r2SCAN+rVV10 run on rhombohedral BiI3(01-12) on top of hexagonal CdSe(10-10) finished: work of separation = 0.25 J/m², shortest distance across = 2.86 Å, interface dipole = 0.05 eV
r2SCAN+rVV10 run on CuAu(101) coating on WSi2(101) finished: work of separation = 2.88 J/m², work of adhesion (at most twice the metal's surface energy) = 2.81 J/m², contact angle = 0 degrees, spacing = 1.81 Å
r2SCAN+rVV10 run on Cu3Au(111) coating on rutile-structured GeO2(110) (remark: this method failed a lab check: a work of adhesion's change between two substrates) finished: work of separation = 1.08 J/m², work of adhesion (at most twice the metal's surface energy) = 1.08 J/m², contact angle = 110 degrees
r2SCAN+rVV10 run on P63/mmc La(0001) on R3m NiS(11-20) finished: work of separation = 3.75 J/m², shortest distance across = 2.61 Å, contact potential = -1.98 eV
r2SCAN+rVV10 run on Os(0001) coating on PbO(001) (remark: this method failed a lab check: a work of adhesion's change between two substrates) finished: work of separation = 1.11 J/m², work of adhesion (at most twice the metal's surface energy) = 1.11 J/m², contact angle = 134 degrees
r2SCAN+rVV10 run on orthorhombic AgCu2PS4(010) on top of trigonal Mg3Nb6O11(10-10) finished: work of separation = 1.53 J/m², shortest distance across = 2.13 Å, interface dipole = 1.18 eV
r2SCAN+rVV10 run on γ-AgI(100) on top of trigonal Te(10-10) finished: work of separation = 0.28 J/m², shortest distance across = 2.76 Å, interface dipole = 1.35 eV
r2SCAN+rVV10 run on hexagonal Ti2InN(0001) on top of tetragonal V5Si3(101) finished: work of separation = 4.49 J/m², shortest distance across = 2.39 Å, contact potential = 0.51 eV
r2SCAN+rVV10 run on Cu(001) coating on Pt2Si(101) finished: work of separation = 2.92 J/m², work of adhesion (at most twice the metal's surface energy) = 2.92 J/m², contact angle = 64 degrees, spacing = 1.96 Å
r2SCAN+rVV10 run on I4/mmm Bi2O2Se(112) on P4/nbm BaAl2Te4(100) finished: work of separation = 0.24 J/m², shortest distance across = 3.13 Å, interface dipole = -0.32 eV
r2SCAN+rVV10 run on orthorhombic V3B4(001) on top of rhombohedral Sb(0001) finished: work of separation = 2.14 J/m², shortest distance across = 2.52 Å, contact potential = -0.20 eV
r2SCAN+rVV10 run on CsCl-type NdZn(100) on top of monoclinic NbSb2(20-1) finished: work of separation = 2.50 J/m², shortest distance across = 3.09 Å, contact potential = -1.77 eV
r2SCAN+rVV10 run on orthorhombic FeB(210) on top of rock-salt LiF(100) (remark: this method failed a lab check: work of separation) finished: work of separation = 0.41 J/m²
r2SCAN+rVV10 run on cubic MgAg(110) on top of tetragonal BaTiO3(110) (remark: this method failed a lab check: work of separation) finished: work of separation = 1.48 J/m²
r2SCAN+rVV10 run on Pm-3m NdCd(100) on Ia-3d Y3Al5O12(100) (remark: this method failed a lab check: work of separation) finished: work of separation = 1.78 J/m²
r2SCAN+rVV10 run on orthorhombic ThSe2(100) on top of tetragonal InGaSb2(001) [zincblende (100)] finished: work of separation = 0.50 J/m², shortest distance across = 2.77 Å, interface dipole = 0.70 eV
r2SCAN+rVV10 run on bilayer RhSe (remark: this method failed a lab check: work of separation) finished: work of separation = 0.532 J/m²
r2SCAN+rVV10 run on hexagonal K3Sb(0001) on top of orthorhombic GdAlO3(110) finished: work of separation = 0.84 J/m², shortest distance across = 2.51 Å, interface dipole = -0.81 eV
r2SCAN+rVV10 run on tetragonal MoSi2(001) on top of tetragonal HfSiS(001) finished: work of separation = 0.95 J/m², shortest distance across = 2.41 Å, contact potential = -0.12 eV
r2SCAN+rVV10 run on R3m MoS2(0001) on P42/mnm SnO2(101) finished: work of separation = 0.45 J/m², shortest distance across = 2.86 Å, interface dipole = -0.56 eV
r2SCAN+rVV10 run on Pnma LaLuO3(100) on P21/c Ca3WO6(10-1) finished: work of separation = 2.41 J/m², shortest distance across = 1.99 Å, interface dipole = -0.09 eV
r2SCAN+rVV10 run on rhombohedral RbNdSe2(10-14) on top of tetragonal CuGaTe2(110) finished: work of separation = 0.47 J/m², shortest distance across = 2.30 Å, interface dipole = -1.21 eV
r2SCAN+rVV10 run on tetragonal MoSi2(001) on top of cubic SrSe(100) (remark: this method failed a lab check: work of separation) finished: work of separation = 0.77 J/m²
r2SCAN+rVV10 run on 1T-PdTe2(0001) on top of rhombohedral Bi2Te3(0001) (remark: this method failed a lab check: work of separation) finished: work of separation = 0.28 J/m²